Computed values

As$_2$Se$_3$ (P-3m1, no. 164), under 2 GPa pressure / HSE06+D3 / theoretical band gap 0.79 eV [experiment: As2Se3 (amorphous) at ambient pressure: optical gap = 1.75 eV (approximate)]
RbCdYCl$_6$ (P312, no. 149) / LAK / theoretical band gap 4.97 eV
In$_3$P$_2$Bi (I-4m2, no. 119), same cell size and shape as In$_3$P$_2$Sb / PBE0 / theoretical band gap 0.60 eV
ZnPbAs$_2$ (I-42d, no. 122), same cell size and shape as ZnGeAs$_2$ / hybrid DFT (HSE06) / theoretical band gap 0.37 eV
YRhTe (F-43m, no. 216), (111) plane strained biaxially by -2.4% / hybrid DFT (HSE06) / theoretical band gap 0.85 eV
HgZn$_2$STe$_2$ (I-4m2, no. 119) / hybrid DFT (HSE06) / theoretical band gap 1.03 eV
La$_2$NiGa (R3m, no. 160) / hybrid DFT (HSE06) (remark: doubtful: it relaxed to a cell whose proportions differ from the given one's by over 8%) / theoretical band gap 0.00 eV
Zn4Cu2Ga (I4/mmm) / r2SCAN-L / theoretical band gap 0.00 eV